Simulation summary

compound, space group, case, method, remark, result
amorphous Ta50Si20N30 with one added Re atom, -, "largest-void insertion with ionic relaxation, mean of the per-site values", r²SCAN, a learned potential made the glass, atoms-in-molecules (AIM) charge on Re in its relaxed site -0.59 e; atomic volume of Re at its relaxed site from Bader analysis 18.6 Å^3; local moment on the Re atom at its resting site 0 Bohr magnetons; first-neighbour distance of the Re atom at its local energy minimum 2.17 Å
amorphous Ru72B28 with one added Re atom, -, "largest-void insertion with ionic relaxation, mean of the per-site values", r²SCAN, a learned potential made the glass, atoms-in-molecules (AIM) charge on Re in its relaxed site 0.41 e; atomic volume of Re at its relaxed site from Bader analysis 14.0 Å^3; local moment on the Re atom at its resting site 0 Bohr magnetons; first-neighbour distance of the Re atom at its local energy minimum 2.21 Å
OsAl, No. 221, "vacancy-mediated migration of rhenium, Al-site substitutional–vacancy pair, vacancy also on the Al site", r²SCAN, in the lowest pair an atom of Os has filled the Al vacancy and left its own site empty, "Bader charge of Re in the lowest-energy configuration 0.42 e; magnetic moment of the rhenium atom in the minimum-energy configuration 0 Bohr magnetons; defect-induced volume change upon relaxation, lowest-energy state 0.2 Å^3; shortest Re–Os interatomic distance in the most stable configuration 2.52 Å; shortest Re–Al interatomic distance in the most stable configuration 2.90 Å"
niobium trialuminide, No. 139, "vacancy-mediated migration of rhenium, starting from Re_Al + V_Al, lowest-energy pair with Re moved to the Nb site", r²SCAN, -, "Bader charge of Re in the lowest-energy configuration -3.50 e; magnetic moment of the rhenium atom in the minimum-energy configuration 0 Bohr magnetons; defect-induced volume change upon relaxation, lowest-energy state -4.5 Å^3; shortest Re–Al interatomic distance in the most stable configuration 2.59 Å; shortest Re–Nb interatomic distance in the most stable configuration 2.71 Å"
Re on Ni's site in amorphous Ni55W45, -, mean over sites, r²SCAN, a learned potential made the glass, "QTAIM charge of Re -0.33 e; Bader atomic volume of Re 15.8 Å^3; magnetic moment per Re atom 0 Bohr magnetons; d_min(Re–X), X = any neighbouring atom 2.43 Å"
purple plague, No. 225, rhenium substitutional on gold (Re_Au), r²SCAN, -, q_Bader(Re) -5.10 e; μ(Re) 0 Bohr magnetons; trace of the relaxation volume tensor 2.5 Å^3; d_min(Re-Al) 2.53 Å
amorphous Pd80Si20 with one added Re atom, -, "largest-void insertion with ionic relaxation, mean of the per-site values", r²SCAN, a learned potential made the glass, atoms-in-molecules (AIM) charge on Re in its relaxed site 0.28 e; atomic volume of Re at its relaxed site from Bader analysis 15.6 Å^3; local moment on the Re atom at its resting site 0 Bohr magnetons; first-neighbour distance of the Re atom at its local energy minimum 2.44 Å
ruthenium monosilicide, No. 221, rhenium substitutional on silicon (Re_Si), r²SCAN, -, q_Bader(Re) 0.37 e; μ(Re) 1.42 Bohr magnetons; trace of the relaxation volume tensor 6.3 Å^3; d_min(Re-Ru) 2.58 Å; d_min(Re-Si) 2.91 Å